We ran PBE on Fe3CoNi2 [C2/m, no. 12] (uniaxial strain ε = -1% along [001]) and found that its magnetization M is 1.76 μB per atom.
We ran PW91 on Fe3AlH [Pm-3m, no. 221] (FM state) and found that its magnetization M is 1.21 μB per atom.
When Co3Pt2Cu3 [P4mm, no. 99] (+1.8% shear deformation between [001] and [110]) is calculated with LDA, the magnetization M is 0.68 μB per atom.
When VSSe [P3m1] is calculated with PBE+D3(BJ), the magnetization M is 0.24 μB per atom.
When Co2RhNiP2 [P-62m, no. 189] (uniaxial strain ε = +1% along [0001]) is calculated with PBE, the magnetization M is 0.16 μB per atom.
When MgCoO2 [R3m, no. 160] is calculated with LAK (remark: not the ground state), the magnetization M is 0.75 μB per atom.
We ran PBE on Ni12PbSn3 [P4/mmm, no. 123] and found that its magnetization M is 0.00 μB per atom.
We ran r²SCAN on Na3VGe2O7 [P63/mmc, no. 194] and found that its magnetization M is 0.15 μB per atom.
We ran PBEsol on PbFe2SnO6 [P4/mmm] (at 6 GPa) and found that its magnetization M is 0.63 μB per atom.
When VS2 [Pnnm, no. 58] is calculated with LDA, the magnetization M is 0.23 μB per atom.
We ran PBE on FeCoF4 [Cmmm] and found that its magnetization M is 0.23 μB per atom.
We ran PBEsol on La2MoN2O2 [P-6m2, no. 187] (at 1.5 GPa) and found that its magnetization M is 0.13 μB per atom.
When Mn4Sn4O13 [F-43m] is calculated with PBE+U, the magnetization M is 0.48 μB per atom.
We ran PBEsol on Mn2ZnTe3 [P-3m1, no. 164] (uniaxial strain ε = -1.5% along [0001]) and found that its magnetization M is 1.34 μB per atom.
When Fe2NF [R-3m, no. 166] is calculated with PBEsol, the magnetization M is 0.72 μB per atom.
We ran LDA on CeRhHg2In3 [P-4m2, no. 115] and found that its magnetization M is 0.09 μB per atom.
We ran PBE on Mn3Cu3SbP2 [P-6, no. 174] (remark: not the ground state) and found that its magnetization M is 0.94 μB per atom.
We ran LDA+U on CuGaO2 [P3m1, no. 156] and found that its magnetization M is 0.04 μB per atom.
We ran PBE on Fe7Co [P2/m] (+0.8% biaxial strain in the (100) plane) and found that its magnetization M is 2.31 μB per atom.
When NiO [Cmce, no. 64] (at the lattice parameters of SnO) is calculated with LDA, the magnetization M is 1.00 μB per atom.
We ran r²SCAN on LuCoF6 [P42/mcm, no. 132] and found that its magnetization M is 0.50 μB per atom.
When MnAl [Pm-3m, no. 221] (at the lattice parameters of MnPt) is calculated with r2SCAN+rVV10, the magnetization M is 1.68 μB per atom.
When Gd2Co12P7 [P-6, no. 174] is calculated with PBE+U, the magnetization M is 0.91 μB per atom.
When HfCrSb2 [P-3m1, no. 164] is calculated with LDA, the magnetization M is 0.00 μB per atom.